Compound & Symmetry & System & Functional & Remark & Result \\
\hline
monolayer MoS2, with one top S in 16 missing & - & etch step SF4(g) → F (on 3 Mo) + SF3 (near the surface, with no covalent bond to it) (SF4 breaking its S-F bond), 1.40 nm² cell & RPBE//r2SCAN+rVV10 & not checked against measurements; the path was followed in a higher electronic state & relative energy of the product (separated reactants = 0) 0.12 eV \\
Zn_Hf near the a-HfO2/a-InGaZn4O7 interface & - & 2.5 Å into the amorphous HfO2 from interface 1, at a site bonded to 7 O & TASK & one site in one model; involves a charge at which the stack's own anions bond to each other; not converged with the cell's size; the same calculation in HSE06 missed its lab check & E(+2/-2) − E_V, with E_V of amorphous InGaZn4O7 0.65 eV \\
beta-gallium sesquioxide & C2/m, monoclinic & zirconium–vacancy defect pair (Zr_Ga–V_Ga), on the Ga site with 4 O neighbours at a mean 1.84 Å and the Ga site with 4 O neighbours at a mean 1.84 Å, net spin 1 μB at charge -1 and 0 μB at charge -2, in a metastable form at charge -1 & HISS & it has rearranged away from the named sites; one charge is never the lowest (negative U); such barriers missed their lab check, and real ones can be far lower & classical electron trapping barrier from configuration-coordinate potential energy curves, defect charge -1 before capture 0.50 eV; Marcus barrier for electron capture in charge state -1 0.54 eV \\
aqueous cleavage of the Si-O bond of Si-OH at a corner of the cube Si8O12, whose other corners bear H (a cluster model of SiO2) by HF & - & 3 further explicit waters, etchant at 1 mol/L, associative path & LC-ωPBE-D3(BJ)/SMD//B3LYP-D4 & this method missed its lab check; the change with temperature is unreliable & base-10 logarithm of the per-bond Eyring rate in s⁻¹ at 80 °C and an etchant concentration of 1 mol L⁻¹ 2.0 \\
Q³ α-cristobalite SiO2(101) surface (4.9 SiOH nm⁻²) & - & band of the Si-O stretch of OH bonded to Si (mixed with the motion of the slab's own bonds; one mode per cell) at the reacting site after the step O-MoCl3(OH)* + H2O → O-MoCl2(OH)2* + HCl (earlier: MoCl5 binds at O-H and loses Cl as HCl, then H2O replaces the grafted group's Cl with OH, releasing HCl), 1.6 nm² cell & PBEsol & such values missed their lab check in r2SCAN+rVV10; the product may have lower forms & harmonic vibrational frequency 920 cm⁻¹ \\
4H-carborundum & P6_3mc, hexagonal & boron–magnesium defect pair (B_C–Mg_Si), on the quasi-cubic site of C and the quasi-cubic site of Si, net spin 2 μB at charge +1 and 1 μB at charge 0, in a metastable form at charge 0 & HSE06 & one charge is never the lowest (negative U); such values missed their lab check & PL FWHM (0 K, electron capture, initial charge +1) 0.35 eV; emission linewidth at 0 K for hole capture by the 0 charge state 0.37 eV \\
bare (10-10) surface of AlN & - & ordered monolayer of the phosphonic acid C12H24F3O3P (R-PO(OH)2 → RPO3H* + H*, R = 12,12,12-trifluorododecyl, H* on a surface anion) & BEEF-vdW on rev-vdW-DF2 geometries & not checked against measurements; a small difference, which magnifies errors; at one density or more, protons moved, so the layer isn't quite the equation's product & energy change per molecule added on taking the packing density from 2.59 to 3.24 per nm² (negative if energy is released) -7.7 eV \\
Si(100)-(2×1), with one NH2 and one H on each dimer, and every NH2 on the same side of the row & - & band of the Hf-N stretch of N bonded to two C and Hf (mixed with the rock of CH3 bonded to C; rock of CH3 bonded to N; the higher in wavenumber of 2 such; 2 modes per cell) at the reacting site after the step N-H* + Hf(NEtMe)4 → N-Hf(NEtMe)3* + HNEtMe, 1.2 nm² cell & PBEsol & not checked against measurements; the product may have lower forms; rough, from few k-points & infrared intensity per cell, sum of the two in-plane polarizations 97 km/mol \\
amorphous indium gallium zinc oxide with an atomic ratio of In:Ga:Zn = 2:3:1 & - & In atom (bonded to 6 O; 2.56 Å from the defect) at an O vacancy holding two H (charge +2; as one H on metal and a hydroxyl; the missing O was bonded to 2 In and 1 Ga; nearest metals Ga at 1.8 Å, In at 2.1 Å, In at 2.5 Å, Ga at 2.9 Å and Zn at 3.1 Å) & HSE06 on r2SCAN geometries & such values missed their lab check, which had only other elements; a learned potential made the glass & indium-115 quadrupolar coupling C_Q -255 MHz \\
aluminum–oxygen bond rupture by the combined action of HF and H3O⁺ in water for the Al(OH)2(H2O)–OSi(OH)3 cluster representing aluminum silicate & - & 3 further explicit waters, etchant at 1 mol/L, its parts already together, a path on which the metal first binds the new group & ωB97M-V/SMD//B3LYP-D4 & this method missed its lab check; includes the metal's uptake of water; the metal may hold too few waters; forms with a further bridge, which can be much lower, were left out & ΔE_el(separated reactants → reactant complex) -155.5 kJ/mol; electronic energy of the third transition state (Al–O bond breaking) with respect to the separated reactants -126.1 kJ/mol \\
amorphous SiO2 between W(110) electrodes with 1.8 more O per nm² & - & O atom (bonded to 2 Si at 1.61 to 1.67 Å with an angle of 126°; 2.4 Å from the defect's centre; 3.4 Å into the amorphous SiO2 from the electrode's outer plane) at an O vacancy (1.7 Å into the amorphous SiO2 from the electrode's outer plane) in a stack & PBEsol ΔSCF on r2SCAN geometries & atoms' shifts narrowly missed their lab check; one small model of the interface; the stack has a lower, rebuilt form; the shift's zero is unsure by a few tenths of an eV & O 1s core-level shift relative to the mean binding energy 3 to 5.5 Å from the metal in defect-free amorphous SiO2 -0.70 eV; O 1s core-level shift in the initial-state approximation, referenced to the average over sites 3–5.5 Å from the metal in defect-free a-SiO2 -0.13 eV; O 1s core-level shift due to final-state effects, taking as reference the mean line 3 to 5.5 Å from the metal in the defect-free amorphous SiO2 layer -0.57 eV \\
rhodium aluminide (RhAl) & Pm-3m, cubic & indium diffusing by the vacancy mechanism, on Al's site, paired with a vacancy of Al & optB86b-vdW on r2SCAN geometries & not checked against measurements; activation energies built on it missed their lab check & migration barrier in all three dimensions 2.05 eV; maximum saddle-point energy of the dopant-moving jumps, with the lowest dopant–vacancy pair as zero 2.05 eV \\